Calculated properties

r²SCAN+rVV10 gives the (213) AgCu2PSe4 surface in I-42m (remark: may be polar) a surface energy of 0.5 J/m2.
r²SCAN predicts that Mo3Ru in Pm-3n has a magnetic moment of 0.0 μB/atom.
HSE06 gives CuZn2GaTe4 in I-42m a computed least direct gap of 1.77 eV and a computed band gap with spin-orbit coupling of 1.51 eV.
Measurements on Bi2SnTe4 (R-3m) find a formation enthalpy of -170.5 kJ/mol (298 K, EMF). rev-vdW-DF2 predicts that Bi2SnTe4 in R-3m has a formation energy of -0.3 eV/atom.
r²SCAN+rVV10 predicts that Bi3AsTe6 in R3m has a density of 7.30 g/cm³, an energy above competing phases of 22 meV/atom and a cohesive energy of 2.73 eV/atom.
r²SCAN+rVV10 predicts that Y5InTe4 in I4/m has a volume of 29 Å³/atom.
r²SCAN gives Rh3Ge7 in Im-3m a formation energy of -0.3 eV/atom.
r²SCAN+rVV10 gives the (001) surface of LaY2Te4 in Cmcm a work function of 3.8 eV.
HSE06 with spin-orbit coupling where it matters, at 300 K predicts that ordered Mg0.75Hg0.25O in Pmn21 has a density-of-states mass of the electrons in HSE06 of 0.34 mₑ.
r²SCAN gives MgHfO3 in R-3 a formation energy of -3.4 eV/atom.
r²SCAN gives the (211) V6AuAl surface in Pm-3 a work function of 4.0 eV.
r²SCAN predicts that CaLu2ZrN4 in Cmmm has a volume of 13 Å³/atom.
r²SCAN gives an interstitial O atom in ZrGe2 in Cmcm a volume that one added O atom takes up of 13.3 Å³ and a change of the cell's net moment with one O atom added of 0.00 μB.
r²SCAN predicts that ZrTaNi6 in Pmma (elements: metals) has an energy of the cheapest swap of two unlike atoms of -0.01 eV.
r²SCAN, against HSE06's band edges predicts that an interstitial Co atom in MgGa2GeN4 in I-42m has a defect's donor level, below the conduction-band bottom of 0.44 eV and a defect's deepest level, from the nearer band edge of 1.62 eV.
r²SCAN gives the (212) Ti2Ni2Ga surface in P42/mnm (spin-unpolarized) a work function of 4.2 eV.
r²SCAN+rVV10 gives Sr2SnS4 in Ama2 a computed band gap of 3.0 eV.
r²SCAN predicts that the (112) surface of TiWAl6 in P4/mmm has a work function of 4.4 eV.
r²SCAN gives Zr36Be in P-3m1 (spin-unpolarized) a formation energy of 0.1 eV/atom.
r²SCAN predicts that the (110) surface of Y2Ru5Ga9 in I4/mmm has a surface energy of 1.6 J/m2.
r²SCAN predicts that SrMg2Au4 in I4/mmm has a bulk modulus of 79 GPa.
a hydrogen-like model (on r²SCAN+rVV10's band mass) gives interstitial Li in AgZnInSe3 in Cm (remark: a hydrogen-like estimate) a defect's donor level, below the conduction-band bottom of 0.01 eV and a defect's deepest level, from the nearer band edge of 0.01 eV.
r²SCAN gives Ag6Mo10O33 in P-1 a bulk modulus of 63 GPa.
r²SCAN+rVV10, against HSE06's band edges predicts that a Te monovacancy in Ga2GeTe in I-42d has a defect's donor level, below the conduction-band bottom of 0.98 eV, a defect's acceptor level, above the valence-band top of 0.74 eV and a defect's deepest level, from the nearer band edge of 0.40 eV.
r²SCAN predicts that the (010) Mn3Al2Ge surface in Cmmm has a surface energy of 1.2 J/m2.
r²SCAN gives the (101) HfMoN2 surface in Pnma a surface energy of 2.0 J/m2.
GGA-PBEsol gives the (101) surface of Hf4NiGa in P4/mcc (no spin) a work function of 3.8 eV.
r²SCAN+rVV10 predicts that Ga2AlN3 in Imm2 has a shear modulus of 118 GPa and a Young's modulus of 297 GPa.
r²SCAN+rVV10 gives Cu2BeGeTe4 in I-42m a density of 5.90 g/cm³, an energy above competing phases of 32 meV/atom and a cohesive energy of 3.45 eV/atom.
r²SCAN+U+rVV10 predicts that AgCuF3 in P21/c has a bulk modulus of 91 GPa.
the study of adsorption in HSE06+D4 (starting from r²SCAN's structures) gives the (100) T-phase BiFeO3 surface an adsorption energy of OH by HSE06+D4 of 0.76 eV.
r²SCAN predicts that the (100) Ag16MnGe7O24 surface in P1 has a surface energy of 0.7 J/m2.